We ran r2SCAN with spin–orbit coupling on C10H11Cl2N3Pd (P-1) and found that its magnitude of the valence-band spin splitting is 0.00 meV, its spin-splitting parameter α of the valence band is 0.00 eV Å, its spin splitting of the conduction band is 0.00 meV and its conduction-band spin-splitting coefficient α is 0.00 eV Å.
We ran r2SCAN with spin–orbit coupling on BaAg2F8 (I422) and found that its magnitude of the valence-band spin splitting is 0.00 meV and its spin splitting of the conduction band is 0.00 meV.
We ran r2SCAN with spin–orbit coupling on Zn2Sn2SbAs3 (C2) and found that its magnitude of the valence-band spin splitting is 15 meV, its spin-splitting parameter α of the valence band is 2.5 eV Å, its spin splitting of the conduction band is 14 meV and its conduction-band spin-splitting coefficient α is 2.5 eV Å.
When C28H28P6 (P-1) is calculated with r2SCAN with spin–orbit coupling, the magnitude of the valence-band spin splitting is 0.00 meV, the spin-splitting parameter α of the valence band is 0.00 eV Å, the spin splitting of the conduction band is 0.00 meV and the conduction-band spin-splitting coefficient α is 0.00 eV Å.
When Rb2PdPoO6 (P-3m1) is calculated with r2SCAN with spin–orbit coupling, the magnitude of the valence-band spin splitting is 0.00 meV, the spin-splitting parameter α of the valence band is 0.00 eV Å, the spin splitting of the conduction band is 0.00 meV and the conduction-band spin-splitting coefficient α is 0.00 eV Å.
We ran r2SCAN with spin–orbit coupling on Zr3Sn2Se8 (C2/m) and found that its magnitude of the valence-band spin splitting is 0.00 meV, its spin-splitting parameter α of the valence band is 0.00 eV Å, its spin splitting of the conduction band is 0.00 meV and its conduction-band spin-splitting coefficient α is 0.00 eV Å.
When Hg2(CN2)Cl2 (P2_1/c) is calculated with r2SCAN with spin–orbit coupling, the magnitude of the valence-band spin splitting is 0.00 meV, the spin-splitting parameter α of the valence band is 0.00 eV Å, the spin splitting of the conduction band is 0.00 meV and the conduction-band spin-splitting coefficient α is 0.00 eV Å.
When Li3Mg(CO3)(PO4) (P2_1) is calculated with r2SCAN with spin–orbit coupling, the magnitude of the valence-band spin splitting is 1 meV and the spin splitting of the conduction band is 0.00 meV.
We ran r2SCAN with spin–orbit coupling on La2GeO4(CO3) (P-1) and found that its magnitude of the valence-band spin splitting is 0.00 meV, its spin-splitting parameter α of the valence band is 0.00 eV Å, its spin splitting of the conduction band is 0.00 meV and its conduction-band spin-splitting coefficient α is 0.00 eV Å.
When BaSnBr6 (C2/m) is calculated with r2SCAN with spin–orbit coupling, the magnitude of the valence-band spin splitting is 0.00 meV, the spin-splitting parameter α of the valence band is 0.00 eV Å, the spin splitting of the conduction band is 0.00 meV and the conduction-band spin-splitting coefficient α is 0.00 eV Å.
When La2ONAt (C2/m) is calculated with r2SCAN with spin–orbit coupling, the magnitude of the valence-band spin splitting is 0.00 meV, the spin-splitting parameter α of the valence band is 0.00 eV Å, the spin splitting of the conduction band is 0.00 meV and the conduction-band spin-splitting coefficient α is 0.00 eV Å.
When KPbGaF6 (P312) is calculated with r2SCAN with spin–orbit coupling, the magnitude of the valence-band spin splitting is 7 meV and the spin splitting of the conduction band is 0.00 meV.
When Tl6BrCl5 (C2/m) is calculated with r2SCAN with spin–orbit coupling, the magnitude of the valence-band spin splitting is 0.00 meV, the spin-splitting parameter α of the valence band is 0.00 eV Å, the spin splitting of the conduction band is 0.00 meV and the conduction-band spin-splitting coefficient α is 0.00 eV Å.
We ran r2SCAN with spin–orbit coupling on RbCaYBr6 (P-31c) and found that its magnitude of the valence-band spin splitting is 0.00 meV, its spin-splitting parameter α of the valence band is 0.00 eV Å, its spin splitting of the conduction band is 0.00 meV and its conduction-band spin-splitting coefficient α is 0.00 eV Å.
We ran r2SCAN with spin–orbit coupling on CsRb2LiBr4 (Cmcm) and found that its magnitude of the valence-band spin splitting is 0.00 meV, its spin-splitting parameter α of the valence band is 0.00 eV Å, its spin splitting of the conduction band is 0.00 meV and its conduction-band spin-splitting coefficient α is 0.00 eV Å.
When LiAg2PS4 (I-4) is calculated with r2SCAN with spin–orbit coupling, the magnitude of the valence-band spin splitting is 20 meV and the spin splitting of the conduction band is 0.00 meV.
When hafnium(IV) oxide (HfO2) (P4_2/nmc) is calculated with r2SCAN with spin–orbit coupling, the magnitude of the valence-band spin splitting is 0.00 meV, the spin-splitting parameter α of the valence band is 0.00 eV Å, the spin splitting of the conduction band is 0.00 meV and the conduction-band spin-splitting coefficient α is 0.00 eV Å.
When HfTeSe4 (C2/m) is calculated with r2SCAN with spin–orbit coupling, the magnitude of the valence-band spin splitting is 0.00 meV, the spin-splitting parameter α of the valence band is 0.00 eV Å, the spin splitting of the conduction band is 0.00 meV and the conduction-band spin-splitting coefficient α is 0.00 eV Å.
We ran r2SCAN with spin–orbit coupling on CsPt(HF2)F4 (C2) and found that its magnitude of the valence-band spin splitting is 40 meV and its spin splitting of the conduction band is 0.00 meV.
When AgBi3Se5 (C2/m) is calculated with r2SCAN with spin–orbit coupling, the magnitude of the valence-band spin splitting is 0.00 meV, the spin-splitting parameter α of the valence band is 0.00 eV Å, the spin splitting of the conduction band is 0.00 meV and the conduction-band spin-splitting coefficient α is 0.00 eV Å.
When Na2Ag2ThTe4 (C2/m) is calculated with r2SCAN with spin–orbit coupling, the magnitude of the valence-band spin splitting is 0.00 meV, the spin-splitting parameter α of the valence band is 0.00 eV Å, the spin splitting of the conduction band is 0.00 meV and the conduction-band spin-splitting coefficient α is 0.00 eV Å.
We ran r2SCAN with spin–orbit coupling on Cs2CeCl8 (C2/m) and found that its magnitude of the valence-band spin splitting is 0.00 meV, its spin-splitting parameter α of the valence band is 0.00 eV Å, its spin splitting of the conduction band is 0.00 meV and its conduction-band spin-splitting coefficient α is 0.00 eV Å.
When α-oxalic acid (C2H2O4) is calculated with r2SCAN with spin–orbit coupling, the magnitude of the valence-band spin splitting is 0.00 meV, the spin-splitting parameter α of the valence band is 0.00 eV Å, the spin splitting of the conduction band is 0.00 meV and the conduction-band spin-splitting coefficient α is 0.00 eV Å.
When Ca5Bi3H (P6_3/mcm) is calculated with r2SCAN with spin–orbit coupling, the magnitude of the valence-band spin splitting is 0.00 meV, the spin-splitting parameter α of the valence band is 0.00 eV Å, the spin splitting of the conduction band is 0.00 meV and the conduction-band spin-splitting coefficient α is 0.00 eV Å.
We ran r2SCAN with spin–orbit coupling on CdGaF5·7H2O (P-1) and found that its magnitude of the valence-band spin splitting is 0.00 meV, its spin-splitting parameter α of the valence band is 0.00 eV Å, its spin splitting of the conduction band is 0.00 meV and its conduction-band spin-splitting coefficient α is 0.00 eV Å.
When Pb(AsF6)F (P-1) is calculated with r2SCAN with spin–orbit coupling, the magnitude of the valence-band spin splitting is 0.00 meV, the spin-splitting parameter α of the valence band is 0.00 eV Å, the spin splitting of the conduction band is 0.00 meV and the conduction-band spin-splitting coefficient α is 0.00 eV Å.
We ran r2SCAN with spin–orbit coupling on C5H4BrNO3 (Pna2_1) and found that its magnitude of the valence-band spin splitting is 2 meV and its spin splitting of the conduction band is 0.00 meV.
When gallium monotelluride (GaTe) (R-3m) is calculated with r2SCAN with spin–orbit coupling, the magnitude of the valence-band spin splitting is 0.00 meV, the spin-splitting parameter α of the valence band is 0.00 eV Å, the spin splitting of the conduction band is 0.00 meV and the conduction-band spin-splitting coefficient α is 0.00 eV Å.
We ran r2SCAN with spin–orbit coupling on La2PdPtO6 (C2/m) and found that its magnitude of the valence-band spin splitting is 0.00 meV, its spin-splitting parameter α of the valence band is 0.00 eV Å, its spin splitting of the conduction band is 0.00 meV and its conduction-band spin-splitting coefficient α is 0.00 eV Å.
When Hf3Pt3As4 (I-43d) is calculated with r2SCAN with spin–orbit coupling, the magnitude of the valence-band spin splitting is 110 meV and the spin splitting of the conduction band is 0.00 meV.
When Ti2Se9 (P-1) is calculated with r2SCAN with spin–orbit coupling, the magnitude of the valence-band spin splitting is 0.00 meV, the spin-splitting parameter α of the valence band is 0.00 eV Å, the spin splitting of the conduction band is 0.00 meV and the conduction-band spin-splitting coefficient α is 0.00 eV Å.
We ran r2SCAN with spin–orbit coupling on C16H14N4O4 (P-1) and found that its magnitude of the valence-band spin splitting is 0.00 meV, its spin-splitting parameter α of the valence band is 0.00 eV Å, its spin splitting of the conduction band is 0.00 meV and its conduction-band spin-splitting coefficient α is 0.00 eV Å.